Simulation summary

crystal, space group, theory, result
actinium nitride, P63mc, r²SCAN+rVV10, calculated density 8.12 g/cm3; decomposition energy ΔEd (compound minus competing phases) 29 meV/atom; atomisation energy per atom 5.64 eV/atom
LuMoO4, P2/c, r2SCAN, calculated density 7.95 g/cm3; atomisation energy per atom 6.44 eV/atom